GaN (gallium nitride), Ca replacing Ga complexed with a Li interstitial defect, charge +1, spin 1/2, about Cs symmetry, nucleus: Ca with 5 N at 2.17 to 2.88 Å and 1 Li at 2.47 Å, part of the defect, 2.17 Å from the atom with the most spin; PBEsol on HSE06 geometries; C_Q(⁴³Ca) 0.54 MHz; ∫(ρ↑ − ρ↓) dV over the atom's Voronoi cell 0.036 electrons